{"compound": "HCHO adsorbed on the Hf/N termination of HfN(100)", "method": "RPBE//rev-vdW-DF2", "remark": "the same calculation in rev-vdW-DF2 missed its lab check on binding energies; the program warned about an electronic state", "harmonic free energy of adsorption at 10 Pa and 200 °C [eV]": -0.60, "harmonic free energy of adsorption at 10 Pa and 300 °C [eV]": -0.35, "harmonic free energy of adsorption at 10 Pa and 400 °C [eV]": -0.10}
{"compound": "neutral Cd atom interacting with a neutral Bi atom in vacuum", "system": "lowest unrestricted SCF solution located", "method": "scalar-relativistic r2SCAN", "number of unpaired electrons (nα − nβ) at r = 2.8 Å": 3}
{"compound": "gaseous MoBr(CO)3", "system": "name: bromotricarbonylmolybdenum", "method": "ωB97M-V//ωB97X-D3(BJ)", "ground-state multiplicity": 2}
{"compound": "OH-terminated m-ZrO2(-111) (4.5 bridging OH nm⁻²)", "system": "O atom (bonded to Mo; accepting an H bond from O) of intact adsorbed MoO2Cl2, 0.75 nm⁻² coverage", "method": "r2SCAN+rVV10", "remark": "a bond of the surface opens", "length of the O–Mo bond [Å]": 1.70, "hydrogen-bond distance to the H of the donor O–H group [Å]": 1.90, "height along the surface normal, measured from the adsorbate-free slab's topmost heavy atom [Å]": 1.2}
{"compound": "β′-AgZn", "space_group": "Pm-3m", "system": "(111) top surface, current along [10-1], single crystal with fully diffuse surfaces", "method": "r2SCAN + a Boltzmann size-effect model", "remark": "not checked against measurements; its bulk resistivity comes from a calculation that missed its lab check", "295 K resistivity of a 5 nm-thick film [μΩ·cm]": 14.6, "295 K resistivity of a 10 nm-thick film [μΩ·cm]": 10.0, "295 K resistivity of a 20 nm-thick film [μΩ·cm]": 7.57}
{"compound": "neutral B atom interacting with a neutral Cs atom in vacuum", "system": "lowest-energy state found, with respect to the isolated atoms", "method": "scalar-relativistic MP2", "remark": "not checked against measurements", "two-body interaction energy at 0.2 Å separation [eV]": 5262.6, "two-body interaction energy at 0.25 Å separation [eV]": 3276.4, "two-body interaction energy at 0.3 Å separation [eV]": 2163.4, "two-body interaction energy at 0.35 Å separation [eV]": 1510.6, "two-body interaction energy at 0.4 Å separation [eV]": 1100.3, "two-body interaction energy at 0.5 Å separation [eV]": 621.1}
{"compound": "Ir", "space_group": "Fm-3m", "system": "stretched along [111] with all other stress components relaxed to a constant 2 GPa hydrostatic tension, stress and strain in excess of their hydrostatic values", "method": "GGA-PBEsol", "remark": "past the first instability in r2SCAN", "true stress at 7.5% tensile strain [GPa]": 37.3, "true stress at 10% tensile strain [GPa]": 44.4, "true stress at 12.5% tensile strain [GPa]": 48.4, "true stress at 15% tensile strain [GPa]": 50.0, "true stress at 17.5% tensile strain [GPa]": 50.4, "true stress at 20% tensile strain [GPa]": 49.9}
{"compound": "CH3NH2* → CH3* + NH2* on Mo(321)", "method": "rev-vdW-DF2", "stretched C-N bond length in the TS geometry (bond breaking) [Å]": 2.05, "absolute value of the transition-state imaginary frequency, frozen slab [1/cm]": 500, "net QTAIM charge on the adsorbate in the transition state [e]": -0.36, "ZPE correction to the forward barrier [eV]": -0.21}
{"compound": "clean α-Al2O3(0001) slab", "system": "C atom (bonded to H and 2 C) of intact adsorbed acetylacetone (enol), 0.73 nm⁻² coverage", "method": "r2SCAN+rVV10", "remark": "at best metastable, as a reacted form is lower", "length of the C–H bond [Å]": 1.08, "C-C bond length (min) [Å]": 1.37, "upper end of the C–C bond-length range [Å]": 1.42, "height along the surface normal, measured from the adsorbate-free slab's topmost heavy atom [Å]": 3.1}
{"compound": "Σ5 (210) symmetric tilt grain boundary about the [001] axis in L12 Al3Sc, with P substituting for Sc", "system": "areal solute density 0.89 atoms/nm²", "method": "RPBE", "remark": "not checked against measurements", "ΔE_seg, most stable site, referenced to the like site in bulk Al3Sc (negative for binding) [eV]": -1.21}
{"compound": "InGaZnO4 with an amorphous structure", "system": "Ga atom (bonded to 4 O; 3.87 Å from the defect) at an O vacancy (charge +2; the missing O was bonded to 2 Ga and 1 Zn; nearest metals Ga at 2.3 Å, Zn at 2.4 Å, Ga at 2.4 Å, Ga at 3.1 Å and In at 3.5 Å)", "method": "r²SCAN", "remark": "such values missed their lab check; a learned potential made the glass", "NQCC C_Q for Ga-71 [MHz]": -11.1, "quadrupolar asymmetry parameter ηQ": 0.18}
{"compound": "indium zinc oxide (amorphous, 1 In per 2 Zn)", "system": "O atom (bonded to 3 In and 1 Zn at 2.02 to 2.20 Å), melt-quench model no. 2, without defects", "method": "LAK on r2SCAN geometries", "remark": "such values missed their lab check; a learned potential made the glass", "C_Q(¹⁷O) [MHz]": -1.99}